DFT results

crystal	space group	case	theory	remark	result
Sn₂NiF₆	P3̄, no. 147	2D sheet, 2 layers	rVV10	-	highest spin moment of any atom 1.674 μ_B
LaY₃Zn₃Ga	R3m, no. 160	-	r2SCAN-L	-	density of states N(E) averaged over approximately E_F ± 0.4 eV 0.823 states/eV per atom
Cu₂SiSeTe₂ (0 1 0) surface	Cmc2₁, no. 36	3.5 Å film	HSEsol	-	ionisation energy 5.53 eV
YZr4Ru5	P4/mmm	(101) surface, 9.6 Å film	DFT (PBEsol)	-	specific surface energy 2.60 J/m^2
ZrTi₃C₂Se₂	P3m1, no. 156	-	optPBE-vdW	-	c33 299.2 GPa; c44 127.7 GPa; polycrystalline Poisson's ratio ν (Hill average) 0.209
CsScS₂	P6₃/mmc, no. 194	-	PET-OMAD-S (machine-learned potential)	-	c44 27.95 GPa; polycrystalline Poisson's ratio ν (Hill average) 0.253; longitudinal sound speed in the polycrystalline material 4.704 km s⁻¹; transverse elastic wave velocity in the polycrystal 2.706 km s⁻¹; θ_D^el 307.0 K
ThP₂S₆	P4₂/m, no. 84	neutral vacancy on the phosphorus sublattice (VP), 36-atom cell, from the pure elements	AM05	doubtful: it includes the strain energy of another functional's geometry	formation enthalpy 3.27 eV
Sc₂InN₃	C2/c, no. 15	neutral vacancy on the scandium sublattice (VSc) (site 2 of 2), 36-atom cell	DFT-LDA	-	calculated E_LUMO − E_HOMO 0.000 eV
W₂SeTe₃	Pm, no. 6	-	r2SCAN+rVV10	doubtful: it includes the strain energy of another functional's geometry	formation energy from the elements -0.22 eV atom⁻¹
CoNi₂Cu₃Al₆	Cmmm, no. 65	neutral vacancy on the aluminum sublattice (VAl) (14-fold site), 24-atom cell	r2SCAN meta-GGA	-	average outward movement of the atoms coordinating the defect site -0.043 Å; maximum host-atom displacement 0.195 Å
KBi₂NbO₆	C2/c, no. 15	-	r2SCAN meta-GGA	-	calculated max. energy gap near E_F 2.723 eV; calculated E_LUMO − E_HOMO 2.723 eV
GaAl₄As₄Sb	I4̄m2, no. 119	-	DFT (PBEsol)	without LO-TO splitting	top zone-centre optical mode 373 cm-1